Computed values

CsCl-type ScPd / DFT (PBEsol) (remark: not checked against measurements) / squared intraband plasma frequency in energy units, ħ²ω_p² 44.1 eV²
NiAs-type IrSn (space group P63/mmc) / DFT (PBEsol) (remark: not checked against measurements) / ħ²ω_p² (Drude, E ∥ a) 46.8 eV² / cc component of the squared intraband plasma frequency, (ħω_p,cc)² 26.7 eV²